Computed values

HSE06 hybrid DFT gives a vacancy of N in BN in F-43m (net spin 0 μB at charge +1 and 1 μB at charge 0) a (1+/0) thermodynamic transition level above the valence band edge of 4.66 eV and a (1+/0) thermodynamic transition level below the conduction band edge of 1.13 eV.